Calculated properties

## bare Co(0001), ordered monolayer of the phosphonic acid C11H26NO3P (R-PO(OH)2 → RPO3H* + ½ H2, R = 11-aminoundecyl), 4.76 molecules per nm², 1 per cell
rev-vdW-DF2 results
remark: this kind of calculation missed its lab check; such tilts were far too large
angle between the chain axis and the surface normal: 21 °

## bare Re(0001), ordered monolayer of the thiol C10H5F17S (R-SH → RS* + ½ H2, R = 1H,1H,2H,2H-perfluorodecyl), 3.05 molecules per nm², 1 per cell
rev-vdW-DF2 results
remark: this kind of calculation missed its lab check; such tilts were far too large
angle between the chain axis and the surface normal: 46 °

## bare (010) facet of the β polymorph of Ga2O3, ordered monolayer of the phosphonic acid C18H39O3P (R-PO(OH)2 → RPO3H* + H*, R = octadecyl, H* on a surface anion), 1.46 molecules per square nanometre, with 1 in the computational cell
rev-vdW-DF2 results
remark: this kind of calculation missed its lab check; such tilts were far too large; protons moved, so the layer isn't quite the equation's product
angle between the chain axis and the surface normal: 75 °

## Pt(111) (clean surface), ordered monolayer of the phosphonic acid C6H7O3P (R-PO(OH)2 → RPO3* + H2, R = phenyl), 3.75 molecules per square nanometre, with 1 in the computational cell
rev-vdW-DF2 results
remark: this kind of calculation missed its lab check; such tilts were far too large
angle between the chain axis and the surface normal: 2 °

## Mo(110) (clean surface), ordered monolayer of the thiol C11H25NS (R-SH → RS* + ½ H2, R = 11-aminoundecyl), 3.58 molecules per square nanometre, with 1 in the computational cell
rev-vdW-DF2 results
remark: this kind of calculation missed its lab check; such tilts were far too large
angle between the chain axis and the surface normal: 50 °

## Cu(110) (clean surface), ordered monolayer of the phosphonic acid C18H39O3P (R-PO(OH)2 → RPO3H* + ½ H2, R = octadecyl), 3.72 molecules per square nanometre, with 1 in the computational cell
rev-vdW-DF2 results
remark: this kind of calculation missed its lab check; such tilts were far too large
angle between the chain axis and the surface normal: 49 °

## Ni(111) (clean surface), ordered monolayer of the phosphonic acid C10H6F17O3P (R-PO(OH)2 → RPO3H* + ½ H2, R = 1H,1H,2H,2H-perfluorodecyl), 2.75 molecules per square nanometre, with 1 in the computational cell
rev-vdW-DF2 results
remark: this kind of calculation missed its lab check; such tilts were far too large
angle between the chain axis and the surface normal: 46 °

## Pd(111) (clean surface), ordered monolayer of the carboxylic acid C5H10O2 (R-COOH → RCOO* + ½ H2, R = butyl), 3.81 molecules per square nanometre, with 1 in the computational cell
rev-vdW-DF2 results
remark: this kind of calculation missed its lab check; r2SCAN+rVV10's magnetism here may be an artefact; such tilts were far too large
angle between the chain axis and the surface normal: 73 °